Computed values

At the harmonic transition-state theory on rev-vdW-DF2 level, the reaction Mo(C2H5)Cl3* → MoCl3* + C2H5* on Mo(110) (remark: this method missed its lab check on barriers; a bond is so stretched that an adsorbate may be little more than its pieces; only an estimate, as no saddle converged) shows a log10 of the rate constant of the forward reaction in s⁻¹ at 200 °C of 10.7, a log10 of the rate constant of the forward reaction in s⁻¹ at 300 °C of 11.1 and a log10 of the rate constant of the forward reaction in s⁻¹ at 400 °C of 11.5.
At the harmonic transition-state theory on r2SCAN+rVV10//rev-vdW-DF2 level, SiHF3(ads) → SiHF2(ads) + F(ads) on the Rh(111) surface (remark: the same calculation in rev-vdW-DF2 missed its lab check on barriers; it probably has a faster way to split; DFT didn't follow the whole path; the slab's lower magnetic state isn't used) shows a log10 of the rate constant of the forward reaction in s⁻¹ at 200 °C of 4.1, a log10 of the rate constant of the forward reaction in s⁻¹ at 300 °C of 5.4, a log10 of the rate constant of the forward reaction in s⁻¹ at 400 °C of 6.4, a log10 of the reverse rate constant in s⁻¹ at 300 °C, per site at unit coverages of 10.0 and a log10 of the reactive sticking coefficient at 300 °C of -6.9.